First-principles data

FeRu [P4/mmm], (110) surface, 7.3 Å film by RPBE (remark: doubtful: it includes the strain energy of another functional's geometry) -> γ<sub>surf</sub> 2.65 J/m^2
beta-tin silicon(001) surface, 9.8 Å thick by GGA-PBEsol -> γ<sub>surf</sub> 1.17 J/m^2 [experiment: Si (Fd-3m): surface energy = 1.24 J/m²]
Ge1 O4 Si1(001) surface [No. 14], 4.7 Å thick by LAK (remark: doubtful: it includes the strain energy of another functional's geometry) -> γ<sub>surf</sub> 1.10 J/m^2
Ba1 I1 P1(010) surface [No. 9], 10.2 Å thick by GGA-PBE (remark: doubtful: the cells may differ in a second way, such as a distortion that only some of them made, so their differences needn't come from the stated change) -> γ<sub>surf</sub> -0.45 J/m^2
Al3Zn [Pm-3m], (111) surface, 9.3 Å film by PET-MAD-S 1.6 (machine-learned potential) -> γ<sub>surf</sub> 0.90 J/m^2
HfSnO4 [P21/m], (001) surface, 13.6 Å film by TPSS (remark: doubtful: it includes the strain energy of another functional's geometry) -> γ<sub>surf</sub> 1.13 J/m^2
Mo1 Nb1(100) surface [No. 65], 4.8 Å thick by AM05 (remark: doubtful: it includes the strain energy of another functional's geometry) -> γ<sub>surf</sub> 3.37 J/m^2
NiCu [C2/m], (110) surface, 4.8 Å film by MEAM (force field) -> γ<sub>surf</sub> 1.75 J/m^2
TaSiC2 [R3m], (11-20) surface, 6.4 Å film by GGA-PBE (remark: doubtful: it includes the strain energy of another functional's geometry) -> γ<sub>surf</sub> 1.96 J/m^2
Au1 In4(100) surface [No. 12], 12.3 Å thick by PET-OMat-S (machine-learned potential) -> γ<sub>surf</sub> 0.35 J/m^2
L10 iron platinum(110) surface [No. 123], 7.6 Å thick by GGA-PBE (remark: doubtful: it includes the strain energy of another functional's geometry) -> γ<sub>surf</sub> 2.14 J/m^2
In2 N5 Sc2 Y1(110) surface [No. 12], 9.4 Å thick by SevenNet-0 (machine-learned potential) -> γ<sub>surf</sub> 1.49 J/m^2
calcium bromide chloride(110) surface [No. 10], 10.6 Å thick by PET-OMAD-S+D3(BJ) (machine-learned potential) -> γ<sub>surf</sub> 0.43 J/m^2
Al2 Pd3(110) surface [No. 139], 4.4 Å thick by MEAM (force field) -> γ<sub>surf</sub> 1.23 J/m^2
Cs1 Lu1 S2(11-20) surface [No. 166], 4.0 Å thick by r²SCAN -> γ<sub>surf</sub> 0.38 J/m^2
aluminum tantalate(110) surface [No. 12], 10.9 Å thick by SevenNet-0 (machine-learned potential) -> γ<sub>surf</sub> 0.79 J/m^2
titanium aluminide(100) surface [No. 129], 9.8 Å thick by LDA (remark: doubtful: it includes the strain energy of another functional's geometry) -> γ<sub>surf</sub> 1.84 J/m^2
Co1 Ni1 W2(110) surface [No. 47], 4.3 Å thick by MACE-MPA-0 (machine-learned potential) -> γ<sub>surf</sub> 2.32 J/m^2
Al2AsSb [Cm], (010) surface, 5.3 Å film by GGA-PBEsol -> γ<sub>surf</sub> 0.36 J/m^2
Ge1 Pd2 Si1(010) surface [No. 11], 7.0 Å thick by PET-OMAD-S (machine-learned potential) -> γ<sub>surf</sub> 1.37 J/m^2
nickel diantimonide(010) surface [No. 58], 12.7 Å thick by r²SCAN (remark: doubtful: it includes the strain energy of another functional's geometry) -> γ<sub>surf</sub> 0.84 J/m^2
CsCrCl3 [C2/m], (100) surface, 12.4 Å film by r²SCAN (remark: not the ground state) -> γ<sub>surf</sub> 0.14 J/m^2
monoclinic GaAlO<sub>3</sub>(100) surface, 17.7 Å thick by GGA-PBE -> γ<sub>surf</sub> 0.63 J/m^2
hafnium carbide(11-20) surface [No. 186], 7.6 Å thick by GGA-PBEsol -> γ<sub>surf</sub> 0.34 J/m^2 [experiment: HfC (phase not stated): mean surface energy = 2.13 J/m² (1723 K, multiphase equilibrium)]
orthorhombic PtSi [Pnma], (100) surface, 5.7 Å film by GGA-PBE -> γ<sub>surf</sub> 1.43 J/m^2
tantalum pentoxide(010) surface [No. 65], 13.1 Å thick by SCAN (remark: doubtful: it includes the strain energy of another functional's geometry) -> γ<sub>surf</sub> 0.82 J/m^2
Ni6 Pt1(100) surface [No. 12], 15.0 Å thick by GGA-PBE (remark: doubtful: it includes the strain energy of another functional's geometry) -> γ<sub>surf</sub> 2.76 J/m^2
Ir1 Zr2(101) surface [No. 140], 6.4 Å thick by r²SCAN (remark: doubtful: it includes the strain energy of another functional's geometry) -> γ<sub>surf</sub> 1.87 J/m^2
C54 titanium disilicide(001) surface [No. 70], 4.2 Å thick by GGA-PBEsol -> γ<sub>surf</sub> 2.07 J/m^2
NiSi2 [Fm-3m], (111) surface, 12.4 Å film by GGA-PBE -> γ<sub>surf</sub> 1.03 J/m^2
Al1 N2 O1 Ta1(010) surface [No. 9], 12.2 Å thick by MACE-MPA-0+D3(BJ) (machine-learned potential) -> γ<sub>surf</sub> 1.61 J/m^2
Cd1 O2 Zn1(11-20) surface [No. 156], 6.8 Å thick by LDA (remark: doubtful: it includes the strain energy of another functional's geometry) -> γ<sub>surf</sub> 1.08 J/m^2